{"formula": "hydroxylated α-Al₂O₃(0001) with 15.3 bridging OH per nm²", "case": "reaction O-H* + Si3H8 → O-SiH2(SiH3)* + SiH4 (first ligand exchange), 1.37 nm² surface cell", "xc": "transition-state theory on rev-vdW-DF2//r2SCAN+rVV10", "remark": "r2SCAN+rVV10 missed its lab check on barriers", "log10 surface reaction rate constant (s⁻¹, from the adsorbed state, 300 °C)": -0.4, "log10 surface reaction rate constant (s⁻¹, from the adsorbed state, 400 °C)": 1.4}